* reaction cyclo[CCHCHCHCH]* → cyclo[CCCHCHCH]* + H* on Si-terminated PtSi(011) (axes b < a < c) precovered with 12.7 Pt per nm², lateral cell area: 1.58 nm²: optB88-vdW//rev-vdW-DF2 (remark: the same calculation in rev-vdW-DF2 missed its lab check on clean surfaces' barriers; the layer has a lower arrangement that the search missed; the surface itself rearranges; counts from the reactant's rearranged layer; the top may be too high, as its layer is in a higher form than the reactant's; the layer is metastable) energy of the transition state less that on the clean surface, both relative to the gas -0.05 eV
* the reaction HCHO* → CH2* + O* on Ru(0001) precovered with 1.3 cod per nm², 1.59 nm² cell, cod: 1,5-cyclooctadiene: optB88-vdW//rev-vdW-DF2 (remark: the same calculation in rev-vdW-DF2 missed its lab check on clean surfaces' barriers; the clean surface's cell may differ in width) energy of the transition state less that on the clean surface, both relative to the gas 0.04 eV
* reaction Mo(CH2CHCH2)Cp(CO)2* + H* → Mo(CH2CHCH2)(CO)2* + CpH* on Mo(110) precovered with 11.4 H per nm², lateral cell area: 1.75 nm²: RPBE//rev-vdW-DF2 (remark: the barrier may be too high, as the path starts above the reactants' lowest state; only an estimate, as no saddle converged; the clean surface's cell may differ in width; the clean surface's value is doubtful; it binds differently on the clean surface) energy of the transition state less that on the clean surface, both relative to the gas 1.65 eV
* reaction Rh(acac)(CO)2* → Rh(CO)2* + acac* on Rh(211) precovered with 1.7 acac per nm², 1.78 nm² cell, acac: acetylacetonate: RPBE//rev-vdW-DF2 (remark: it binds differently on the clean surface) energy of the transition state less that on the clean surface, both relative to the gas 2.18 eV
* reaction IrCp(CO)2* → Ir(cyclo[CCHCHCHCH])(CO)2* + H* on Ir(111) precovered with 7.4 O per nm², lateral cell area: 1.61 nm²: r2SCAN+rVV10//rev-vdW-DF2 (remark: the same calculation in rev-vdW-DF2 missed its lab check on clean surfaces' barriers; the barrier may be far too high, as the path may not begin at the reactant's lowest pose; it binds differently on the clean surface) energy of the transition state less that on the clean surface, both relative to the gas 2.13 eV
* elementary step SiHCl$_{3}$* → SiCl$_{3}$* + H* on the Ni/Si-terminated NiSi(111) surface precovered by 0.6 iPr-dad nm⁻², 1.54 nm² cell, iPr-dad: 1,4-diisopropyl-1,4-diazabutadiene: optB88-vdW//rev-vdW-DF2 (remark: the same calculation in rev-vdW-DF2 missed its lab check on clean surfaces' barriers; the clean surface's cell may differ in width) energy of the transition state less that on the clean surface, both relative to the gas -0.19 eV
* Ta(CH$_{3}$)$_{3}$Cl$_{2}$* → Ta(CH$_{2}$)(CH$_{3}$)$_{2}$Cl$_{2}$* + H* on the Si-terminated TaSi$_{2}$(10$\bar{1}$2) surface with 6.5 CH$_{3}$/nm² preadsorbed, lateral cell area: 1.53 nm²: rev-vdW-DF2 (remark: this method missed its lab check on clean surfaces' barriers; the surface itself rearranges; the layer rearranges into a higher form than its reference, and a lower one may exist; a lower path, on which other bonds change too, may exist; it binds differently on the clean surface) energy of the transition state less that on the clean surface, both relative to the gas 1.83 eV